First-principles data

Crystal, Symmetry, System, Theory, Remark, Surface energy [J/m²]
MnP-type WP, "Pnma, #62", "(0 0 1) face, 12.5 Å film", r²SCAN+rVV10, doubtful: it includes the strain energy of another functional's geometry, 2.65
trigonal C2 Mo1 Si1, "P3m1, #156", "(112̄0) face, 6.2 Å film", r²SCAN+rVV10, doubtful: it includes the strain energy of another functional's geometry, 2.24
orthorhombic In2 N1 P1 Sr4, "Amm2, #38", "(0 1 0) face, 5.9 Å film", PET-OMat-S (machine-learned potential), -, 0.60
w-AlN, -, "(101̄0) face, 8.1 Å film", LDA, doubtful: it includes the strain energy of another functional's geometry, 2.59
B31 RhGe, -, "(1 0 0) face, 5.7 Å film", PBE, -, 1.87
orthorhombic Pd1 Si2 Ti1, "Pmn2₁, #31", "(1 0 0) face, 3.9 Å film", PBE, -, 1.25
trigonal C1 Ge1 Si1, "P3m1, #156", "(112̄0) face, 10.0 Å film", PBE, -, 0.59
tetragonal ordered Sn₀.₅Ge₀.₅O₂, "I4₁/a, #88", "(0 0 1) face, 5.4 Å film", PBE, doubtful: it includes the strain energy of another functional's geometry, 0.48
tetragonal Li1 Ni1 P1, "P4/nmm, #129", "(1 0 0) face, 5.6 Å film", PBE, -, 0.88
tetragonal Cu2 Ge2 La1, "I4/mmm, #139", "(1 0 0) face, 8.5 Å film", PBE, -, 1.28
rhombohedral Bi1 Na1 Te2, "R3̄m, #166", "(112̄0) face, 9.0 Å film", PBEsol, doubtful: it includes the strain energy of another functional's geometry, 0.35
CuPt-type In₀.₅Al₀.₅P, -, "(112̄0) face, 4.1 Å film", PET-OMAD-S (machine-learned potential), -, 0.69